DFT results

PBEsol+D3 gives SiP2O7 (space group P63/m) a mean electron effective mass of 0.54 m_e.
DFT (PBEsol) predicts that Ba2ZrPbO6 (space group P4/mmm) (biaxially strained by +1.2% in the (001) plane) has a mean electron effective mass of 0.20 m_e.
DFT (PBEsol) gives AlB3N3P (space group Cm) a mean electron effective mass of 0.73 m_e.
r2SCAN meta-GGA gives ordered Ba0.5Sr0.5ZrO3 (space group Amm2) a mean electron effective mass of 0.52 m_e.
DFT (PBEsol) predicts that In4GaAlN6 (space group Cm) (-1.2% uniaxial strain parallel to [100]) has a mean electron effective mass of 0.08 m_e.
DFT (PBEsol) gives SrZrO3 (space group Imma) a mean electron effective mass of 0.61 m_e.
DFT (PBEsol) predicts that BaCdAsF (space group P4/nmm) (uniaxial [001] strain of +3%, laterally clamped) has a mean electron effective mass of 0.25 m_e.
DFT (PBEsol) predicts that sulvanite-type Cu3TaSe4 (space group P-43m) (+2.4% uniaxial strain along [111]) has a mean electron effective mass of 1.07 m_e.
r2SCAN meta-GGA gives hexagonal diamond Si (space group P63/mmc) a mean electron effective mass of 0.27 m_e. Experimentally, Si (phase not stated) has an electron mass of 0.19 m_e (light electrons (smaller of two masses)).
DFT-LDA gives ZnHfO3 (space group Cm) a mean electron effective mass of 0.37 m_e.
DFT (PBE) predicts that SiGe2N4 (space group P21/m) (+3% [001]/[010] shear strain) has a mean electron effective mass of 0.33 m_e.
DFT (PBEsol) gives cubic BaTiO3 (space group Pm-3m) (+0.75% [001]/[110] shear strain) a mean electron effective mass of 0.55 m_e. As measured, BaTiO3 (P4mm) has an electron mass of 6.5 m_e (n-type).
r2SCAN meta-GGA predicts that ordered Sn0.5Ge0.25Si0.25O2 (space group R3m) has a mean electron effective mass of 0.41 m_e.
r2SCAN meta-GGA predicts that ordered Mg0.25Zn0.75O (space group Cc) ((001)-plane biaxial strain: -3%, cell clamped out of plane) has a mean electron effective mass of 0.26 m_e.
r2SCAN meta-GGA predicts that Zn4Ta2O9 (space group P-3c1) has a mean electron effective mass of 0.53 m_e.
DFT (PBEsol) gives GeSi15 (space group P3m1) (+2.4% shear strain between [0001] and [11-20]) (remark: doubtful: the gap is so narrow that the bands may be inverted) a mean electron effective mass of 0.28 m_e.
PBEsol+D3 predicts that a sheet of GeSnI4 (-1.5% biaxial strain in its plane) has a mean electron effective mass of 0.26 m_e.
optB86b-vdW gives a sheet of BiSbSe3 a mean electron effective mass of 0.11 m_e.
LDA+SOC predicts that cubic NaTaO3 (pressure: 4 GPa) has a mean electron effective mass of 0.38 m_e.
r2SCAN meta-GGA gives Sr2SnPbO6 (space group I4/m) a mean electron effective mass of 0.28 m_e.
r2SCAN meta-GGA gives ordered SrZr0.5Ti0.5O3 (space group Pmm2) (pressure: 2 GPa) a mean electron effective mass of 1.59 m_e.
r2SCAN meta-GGA predicts that LaBaAlTiO6 (space group F-43m) (remark: doubtful) has a mean electron effective mass of 1.69 m_e.
DFT (PBEsol) predicts that HfPtS2Se2 (space group Pm) (+2.25% shear strain between [010] and [100]) has a mean electron effective mass of 0.49 m_e.
r2SCAN meta-GGA gives laurite (RuS2) (-4.5% uniaxial strain parallel to [111]) a mean electron effective mass of 0.35 m_e.
DFT (PBEsol) predicts that a 2D form of ordered Sn0.375Ge0.625S0.5Se0.5 has a mean electron effective mass of 0.17 m_e.
GFN1-xTB (tight binding) predicts that beta-Si3N4 (biaxially strained by +2% in the (0001) plane) has a mean electron effective mass of 1.23 m_e. As measured, Si3N4 (amorphous) has an electron mass of 0.5 m_e (film, approximate value).
DFT (PBEsol) gives ZrTi3O8 (space group Cm) (-1.5% biaxial strain in the (010) plane) a mean electron effective mass of 0.64 m_e.
PBE+D3 gives ordered Rb3Ga0.5Al0.5O3 (space group Cm) (biaxially strained by -3.6% in the (001) plane) a mean electron effective mass of 0.37 m_e.
GFN1-xTB (tight binding) predicts that WSSe (space group P-6m2) (biaxially strained by +2% in the (0001) plane) has a mean electron effective mass of 0.54 m_e.
mBJ gives MgZn2O3 (space group Cmc21) (biaxially strained by +3% in the (001) plane) a mean electron effective mass of 0.38 m_e.
r2SCAN meta-GGA predicts that ordered Cd0.5Hg0.25Zn0.25S (space group P3m1) (biaxially strained by -0.8% in the (0001) plane) has a mean electron effective mass of 0.13 m_e.
r2SCAN+rVV10 predicts that Sn2HfSiO8 (space group P2) has a mean electron effective mass of 0.34 m_e.